formula, space group, system, method, result
TiP, No. 225, -, GAM, elastic constant C44 49.49 GPa; polycrystalline Poisson's ratio ν (Hill average) 0.251; longitudinal wave speed cL in a polycrystal 7.242 km s⁻¹; vt (polycrystal) 4.174 km s⁻¹; Debye characteristic temperature from elastic data 564.0 K
Cs2NaTiCl6, Fm-3m, at 3 GPa, SOGGA11, spin polarisation of the electronic states near the Fermi level 100 %; largest single-site spin moment (m_max) 0.880 Bohr magnetons
Hg6Mg2S5Se3, No. 156, -2.4% biaxial strain in the (11-20) plane, HSE06, calculated smallest valence-to-conduction band gap at the same k-point 0.349 eV
W3HfC2N2, No. 12, -, r2SCAN, E_form -0.41 eV/atom